Calculated properties

crystal  symmetry  system  functional  result
BaMgGaSn2  I-4m2  -  DFT (PBEsol)  density of electronic states g(E) within roughly 0.2 eV on either side of the Fermi level 0.437 states/eV per atom; Hill shear modulus 10.40 GPa; isotropic Young's modulus in the Voigt–Reuss–Hill (VRH) scheme 28.78 GPa; elastic constant C11 53.94 GPa; elastic constant C12 32.07 GPa; elastic constant C13 35.96 GPa
WVSi2  P-6m2  -  HSE06 hybrid DFT  density of electronic states g(E) within roughly 0.2 eV on either side of the Fermi level 0.488 states/eV per atom; average Fermi velocity 4.195 10⁵ m/s
NiAs-type AuSn  -  uniaxial strain ε = +0.5% along [11-20]  SOGGA  density of electronic states g(E) within roughly 0.2 eV on either side of the Fermi level 0.319 states/eV per atom; average Fermi velocity 11.29 10⁵ m/s
orthorhombic ZrAgPdAu  Pmmm  -  r²SCAN+SOC  density of electronic states g(E) within roughly 0.2 eV on either side of the Fermi level 0.666 states/eV per atom; average Fermi velocity 4.475 10⁵ m/s
cubic MgHfAu2  Fm-3m  -  HSE06 hybrid DFT  density of electronic states g(E) within roughly 0.2 eV on either side of the Fermi level 0.401 states/eV per atom; average Fermi velocity 7.875 10⁵ m/s
orthorhombic HfNb2Si6  C222  -  AM05  density of electronic states g(E) within roughly 0.2 eV on either side of the Fermi level 0.227 states/eV per atom
tetragonal In4BP5  I-4m2  constrained to the Ga4BP5 lattice  r²SCAN+rVV10  density of electronic states g(E) within roughly 0.2 eV on either side of the Fermi level 0.032 states/eV per atom
SrYCd4  I-4m2  on the lattice of SrYGa4  r2SCAN meta-GGA  density of electronic states g(E) within roughly 0.2 eV on either side of the Fermi level 0.784 states/eV per atom
hexagonal Ni2Al  P-62m  -  N12  density of electronic states g(E) within roughly 0.2 eV on either side of the Fermi level 0.595 states/eV per atom
cubic FeNbF6  Fm-3m  -  PBEsol+SOC  density of electronic states g(E) within roughly 0.2 eV on either side of the Fermi level 0.602 states/eV per atom; maximum atom-resolved spin moment 3.614 Bohr magnetons; magnitude of the largest atomic orbital magnetic moment 0.099 Bohr magnetons
YScAg2  P4/mmm  on the lattice of YScCu2  DFT (PBEsol)  density of electronic states g(E) within roughly 0.2 eV on either side of the Fermi level 0.799 states/eV per atom; average Fermi velocity 4.069 10⁵ m/s; direction-averaged ωp 4.974 eV; ħω_p,ab 5.243 eV; ωp ∥ c 4.386 eV; direction-averaged ρλ 10.68 10⁻¹⁶ Ω m²
CsCl-type TiCo  -  (110) biaxial strain, ε = +2%  DFT (PBEsol)  density of electronic states g(E) within roughly 0.2 eV on either side of the Fermi level 1.073 states/eV per atom; average Fermi velocity 3.136 10⁵ m/s; spin polarization around the Fermi energy 19.29 %; maximum atom-resolved spin moment 0.833 Bohr magnetons; E_strained − E_unstrained 8.548 meV per atom; ⟨σ∥⟩ (tension positive) 5.097 GPa
hexagonal HfMoSi  P-62m  constrained to the TaMoSi lattice  HSE06 hybrid DFT  density of electronic states g(E) within roughly 0.2 eV on either side of the Fermi level 0.650 states/eV per atom
trigonal V2Ta  P-3m1  -  DFT (PBEsol)  density of electronic states g(E) within roughly 0.2 eV on either side of the Fermi level 1.582 states/eV per atom; average Fermi velocity 2.957 10⁵ m/s; direction-averaged ωp 6.515 eV; ħω_p,ab 6.293 eV; ωp ∥ c 6.938 eV; direction-averaged ρλ 4.753 10⁻¹⁶ Ω m²
cubic Laves phase NbCr2  -  uniaxial strain ε = +0.8% along [001]  r2SCAN meta-GGA  density of electronic states g(E) within roughly 0.2 eV on either side of the Fermi level 0.997 states/eV per atom; E_strained − E_unstrained 0.387 meV per atom; tension-positive uniaxial stress 1.195 GPa
orthorhombic Y4SbS3  Cmmm  -  DFT-LDA  density of electronic states g(E) within roughly 0.2 eV on either side of the Fermi level 0.371 states/eV per atom
monoclinic HfWTi2Si4  Pm  -  HSE06 hybrid DFT  density of electronic states g(E) within roughly 0.2 eV on either side of the Fermi level 0.366 states/eV per atom
tetragonal MgTaNi2  P4/mmm  -  LAK  density of electronic states g(E) within roughly 0.2 eV on either side of the Fermi level 0.512 states/eV per atom; average Fermi velocity 4.305 10⁵ m/s
tetragonal CoIn2  P4/mmm  -  BEEF-vdW  density of electronic states g(E) within roughly 0.2 eV on either side of the Fermi level 0.736 states/eV per atom; average Fermi velocity 4.405 10⁵ m/s; Hill shear modulus 42.69 GPa; isotropic Young's modulus in the Voigt–Reuss–Hill (VRH) scheme 109.0 GPa; elastic constant C11 149.1 GPa; elastic constant C12 31.35 GPa
tetragonal Ti2WSi2  P4/mbm  -  WC  density of electronic states g(E) within roughly 0.2 eV on either side of the Fermi level 0.405 states/eV per atom
tetragonal TaRu5Si4  P4/mmm  -  r2SCAN meta-GGA  density of electronic states g(E) within roughly 0.2 eV on either side of the Fermi level 0.345 states/eV per atom
trigonal Ru2Al2Ge  P-3m1  -  DFT-LDA  density of electronic states g(E) within roughly 0.2 eV on either side of the Fermi level 0.503 states/eV per atom
anti-rutile Ti2N  -  -  DFT-LDA  density of electronic states g(E) within roughly 0.2 eV on either side of the Fermi level 0.480 states/eV per atom
BGa4P4Sb  R3m  -  HSE06 hybrid DFT  density of electronic states g(E) within roughly 0.2 eV on either side of the Fermi level 0.040 states/eV per atom
tetragonal Cu5InTe  P4/mmm  -  r²SCAN+rVV10  density of electronic states g(E) within roughly 0.2 eV on either side of the Fermi level 0.255 states/eV per atom
tetragonal Ti2Ir3Ga  P4/mmm  -  rVV10  density of electronic states g(E) within roughly 0.2 eV on either side of the Fermi level 1.122 states/eV per atom
cubic ScHfRuCo  F-43m  -  r2SCAN meta-GGA  density of electronic states g(E) within roughly 0.2 eV on either side of the Fermi level 0.356 states/eV per atom; average Fermi velocity 3.812 10⁵ m/s; direction-averaged ωp 3.282 eV; direction-averaged ρλ 23.79 10⁻¹⁶ Ω m²
tetragonal HfPt2Au  I4/mmm  (001) biaxial strain, ε = +1%  HSE06 hybrid DFT  density of electronic states g(E) within roughly 0.2 eV on either side of the Fermi level 0.235 states/eV per atom; average Fermi velocity 8.326 10⁵ m/s; E_strained − E_unstrained 3.074 meV per atom; ⟨σ∥⟩ (tension positive) 2.864 GPa
orthorhombic Ir2RhCu  Pmm2  constrained to the Ir2RhPt lattice  WC  density of electronic states g(E) within roughly 0.2 eV on either side of the Fermi level 1.140 states/eV per atom; average Fermi velocity 3.176 10⁵ m/s
BaCuZnGa  R3m  -  DFT (PBEsol)  density of electronic states g(E) within roughly 0.2 eV on either side of the Fermi level 0.616 states/eV per atom; average Fermi velocity 4.442 10⁵ m/s; Hill shear modulus 23.06 GPa; isotropic Young's modulus in the Voigt–Reuss–Hill (VRH) scheme 60.01 GPa; elastic constant C11 116.0 GPa; elastic constant C12 40.82 GPa
trigonal Ni2AgCuIn2  P3m1  (11-20) biaxial strain, ε = -2%  EV93  density of electronic states g(E) within roughly 0.2 eV on either side of the Fermi level 0.469 states/eV per atom
tetragonal Zr3HfCN3  P4mm  -  r2SCAN meta-GGA  density of electronic states g(E) within roughly 0.2 eV on either side of the Fermi level 0.303 states/eV per atom